DFT results

Task: estimate the r2SCAN meta-GGA result for a Zn atom (bonded to 4 O; 2.40 Å from the defect) at interstitial H (charge +1; as a hydroxyl; nearest metals Zn at 2.4 Å, Ga at 2.5 Å, Zn at 2.6 Å, Ga at 2.6 Å and Zn at 2.8 Å) in a-Ga-Zn-O (cation ratio Ga:Zn = 1:5) (remark: not checked against measurements; a learned potential made the glass; without the cell's charged background, about 0.2 eV higher per unit of positive charge; with the core hole its sign may differ).
Answer: Zn 1s binding energy shift without final-state effects, relative to the Zn average in the defect-free film 0.22 eV and initial-state Zn 1s core-level binding energy shift relative to the same atom in the defect-free structure 0.52 eV